rhombohedral In3GaP4 in R3m, antimony atom occupying a phosphorus lattice site (site 4 of 8), on 1 of 24 sublattice sites by PBEsol → substitution energy E_sub 0.75 eV
tetragonal Cs2PdCuCl6 in I4/mmm, neutral chlorine vacancy defect (next to 1 Cu and 1 Pd), 30-atom supercell by LDA → electronic density of states near the Fermi level (within about 0.4 eV) 0.323 states/eV per atom
hexagonal Zn7Al in P-6m2, mercury atom occupying a zinc lattice site (site 3 of 3), on 1 of 21 sublattice sites by LDA → electronic density of states near the Fermi level (within about 0.4 eV) 0.213 states/eV per atom
NbSe2I2 in C2/m, sheet, 2 layers by TASK → calculated band-gap energy 1.58 eV
(11-20) rhombohedral NiCuSn6 surface in R-3, slab thickness = 9.3 Å by r2SCAN → E_surf 0.57 J m⁻²
(0 1 0) orthorhombic ZnP2 surface in Pna21, slab thickness = 7.6 Å by HSE06 (remark: doubtful) → work function 5.33 eV
cubic KNa3Nb4O12 in Im-3m by HSE06 → E_form -2.63 eV atom⁻¹
trigonal In5GaAs3Sb3 in P3m1, neutral indium vacancy defect (site 4 of 5), 36-atom cell, μi = μi(pure element) by PBEsol → defect formation energy 3.14 eV
hexagonal Ta6Ga5 in P63/mmc, neutral gallium self-interstitial, 44-atom supercell by HSE06 → electronic density of states near the Fermi level (within about 0.4 eV) 0.270 states/eV per atom
ThSi2-type YSi2 in I41/amd by r2SCAN → lattice parameter a 3.990 Å, c 14.45 Å [measured: a = 4.04, c = 13.42 Å (alpha-ThSi2 type)]
tetragonal CaIrAlGa5 in P4mm by PBEsol → electronic density of states near the Fermi level (within about 0.4 eV) 0.344 states/eV per atom, energy of mixing ΔE_mix (reference states: CaIrGa6 and CaIrAl6, both in space group P4/mmm) 49.24 meV atom⁻¹
CdPbHg2Zn2S6 in P1 by r2SCAN → ρ 6.577 g/cm³, avg. NN distance rNN 2.445 Å, lattice parameter a 4.208 Å, lattice parameter b 6.561 Å, c 10.21 Å, mean interatomic distance between cadmium and its 4 nearest neighbouring atoms 2.664 Å
Sr2CaPbS4 in P2/m, neutral Ca-on-Sr antisite (site 1 of 2), 32-atom cell, from the pure elements by LDA (remark: doubtful: it includes the strain energy of another functional's geometry) → defect formation energy 0.13 eV
Rb2ScInCl6 in R-3 by HSE06 → lattice parameter a 7.910 Å, c 18.19 Å
orthorhombic La2Ni2Ga in Cmmm by PET-OMat-S (machine-learned potential) → shear modulus (VRH average) 21.31 GPa, VRH Young's modulus 57.47 GPa, isotropic Poisson ratio (VRH) 0.348, vL (polycrystal) 3.584 km/s, shear sound speed (polycrystalline) 1.730 km/s, elastic Debye temperature θD 207.6 K
Ag3Ga2Al6 in R-3m, Si substituting for Al (next to 9 Al and 3 Ga), 1 in 24 by LDA → electronic density of states near the Fermi level (within about 0.4 eV) 0.344 states/eV per atom